Q: What does r2SCAN+D3(BJ) give for the Si_W defect in 2H-tungsten diselenide (1-in-8 replacement)?
A: The theoretical largest eigenvalue gap in the neighborhood of the Fermi level is 0.571 eV and the theoretical energy separation between the highest filled and lowest empty states is 0.000 eV.
In the lab, WSe2 (P63/mmc) shows a band gap of 1.2 eV (n-type).

Q: What does DFT (r2SCAN) give for the Hf-Au-In compound HfAu6In in #12?
A: The density of states N(E) averaged over approximately E_F ± 0.4 eV is 0.244 states/eV per atom.

Task: estimate the DFT (PBEsol) result for the Co_V (q = 0) defect in vanadium cobalt germanide VCo6Ge in #123 (periodic cell with 32 atoms) (remark: doubtful).
Answer: density of states N(E) averaged over approximately E_F ± 0.4 eV 1.321 states/eV per atom, spin polarization P close to the Fermi level -40.70 %, net spin magnetic moment per cell 23.23 μ_B and maximum site-projected spin moment 1.577 μ_B

Task: estimate the HISS result for the Ta_Ti defect in cubic titanium trialuminide (1-in-8 replacement).
Answer: density of states N(E) averaged over approximately E_F ± 0.4 eV 0.425 states/eV per atom

Task: estimate the HSE12 result for the Ba-Ag-Ga compound Ba4Ag2Ga in #166.
Answer: density of states N(E) averaged over approximately E_F ± 0.4 eV 0.587 states/eV per atom

Task: estimate the DFT (r2SCAN) result for a (11-20)-oriented surface of Ba-Pd-Ag-Zn compound BaPdAgZn in #160 (11.2 Å thick).
Answer: density of states N(E) averaged over approximately E_F ± 0.2 eV 0.432 states/eV per atom

Task: estimate the DFT (PBEsol) result for a RbO2F2(010) slab in #12 (6.6 Å thick).
Answer: density of states N(E) averaged over approximately E_F ± 0.2 eV 0.374 states/eV per atom

Q: What does hybrid DFT (HSE06) give for a K2Ag2GeS4(001) slab in #70 (10.4 Å thick)?
A: The avg. NN distance r_NN is 2.499 Å, the slab thickness d between the centres of the outermost atoms is 7.992 Å and the shortest nearest-neighbor distance is 2.220 Å.

Q: What does DFT (r2SCAN) give for the rubidium indium bromide RbInBr2 in #15?
A: The volume is 38.5 Å3/atom.

Q: What does hybrid DFT (HSE06) give for the V_As (q = 0) defect (next to 2 Al and 2 Ga) in Ga3AlPAs3 in #7 (32-atom supercell, referenced to the pure elements) (remark: doubtful: it includes the strain energy of another functional's geometry)?
A: The defect formation enthalpy ΔH_f is 2.85 eV.

Task: estimate the hybrid DFT (HSE06) result for KNa3H4S4 in P1.
Answer: strong-absorption onset (α = 10 μm⁻¹) 5.497 eV, optical reflectance for 589 nm light 6.258 %, refractive index at a wavelength of 589 nm 1.667, imaginary part of the refractive index at 589 nm 0.000, refractive index at a wavelength of 193 nm 2.245 and imaginary part of the refractive index at 193 nm 0.340

Q: What does HLE17 give for the V_Bi (q = 0) defect in barium copper bismuth arsenide BaCuBiAs in #129 (periodic cell with 32 atoms)?
A: The density of states N(E) averaged over approximately E_F ± 0.4 eV is 0.616 states/eV per atom.

Q: What does SevenNet-l3i5 (machine-learned potential) give for the tantalum ruthenium silicide Ta2RuSi2 in #12?
A: The lowest zone-center optical phonon frequency (negative if imaginary) is 83.22 cm⁻¹.

Q: What does hybrid DFT (HSE06) give for La6PS5 in C2/m (remark: doubtful: it includes the strain energy of another functional's geometry)?
A: The ΔH_f is -2.30 eV/atom.

Q: What does PET-OMat-S (machine-learned potential) give for Sr3Bi2 in R-3?
A: The second-order elastic constant C44 is 15.15 GPa and the Poisson's ratio (Voigt–Reuss–Hill average) is 0.248.

Task: estimate the HSE06+D3(BJ) result for the Te_Cl defect (site 1 of 3) in Ru2Cl5Br in #38 (1-in-20 replacement).
Answer: density of states N(E) averaged over approximately E_F ± 0.4 eV 0.211 states/eV per atom